formula; space group; case; theory; remark; result; measured
Ru-Rh-Ni compound Ru4RhNi; P3m1; at 5 gigapascals; r2SCAN+rVV10; -; cell volume per atom 12.8 A^3/atom; -
Mn-Cu-Pt-Ni compound Mn3CuPtNi7; Pmmm; -; PET-OMat-S (machine-learned potential); -; softest optical mode frequency at q = 0 (negative if unstable) 90.07 1/cm; -
Y2O (yttrium oxide); P-3m1; -; SCAN+rVV10; -; ΔEf -2.06 eV atom⁻¹; -
GeBi2Se2Te2; R-3m; at 2 gigapascals; HSE06; -; calculated band gap Eg 0.00 eV; -
VCo3B2; P6/mmm; -; HSE06; -; ΔEf 0.09 eV atom⁻¹; -
AgBiTe2 (silver bismuth telluride); I-42d; -; PET-OMat-S (machine-learned potential); without LO-TO splitting; maximum zone-center phonon frequency (no LO-TO splitting) 119 1/cm; -
K2PdS2 (potassium palladium sulfide); Immm; -; PET-OMAD-S (machine-learned potential); -; cell volume per atom 23.5 A^3/atom; -
TaNb4CrC3 (tantalum niobium chromium carbide); Cm; -; r2SCAN; -; density of states N(E) averaged over approximately EF ± 0.2 eV 0.446 states/eV per atom; -
Li-Cu compound LiCu3; Pm-3m; -; WC; -; cell volume per atom 11.3 A^3/atom; -
FeCo4Al5; P4/mmm; -; PBEsol; -; "lattice parameter a 2.825 Å; lattice parameter c 14.14 Å; mass density 6.275 g/cm^3; nearest-neighbor distance averaged over all atoms 2.438 Å"; -
RuIrNi3Al5; P-1; P-1 order with 67% unlike pairs; HSE06; doubtful: it includes the strain energy of another functional's geometry; ΔEf -0.65 eV atom⁻¹; -
Mn2Fe5Co; P3m1; -; RPA@PBEsol; doubtful: it includes the strain energy of another functional's geometry; ΔEf 0.16 eV atom⁻¹; -
As2Te3; C2/m; -; N12-SX; doubtful: a label or description may not fit the structure that was computed; calculated band gap Eg 0.45 eV; As2Te3 (monoclinic, C2/m): band gap 1.0 eV (0 K)
Fe-Rh-Pt compound Fe5RhPt2; P3m1; -; PBEsol; -; cell volume per atom 12.9 A^3/atom; -
ordered AlP0.5As0.5; R3m; -0.8% biaxial strain parallel to (10-10); r2SCAN; -; calculated band gap Eg 1.65 eV; -
Zr6CN4O; C2; -3% biaxial strain parallel to (001); r2SCAN; -; calculated band gap Eg 0.00 eV; -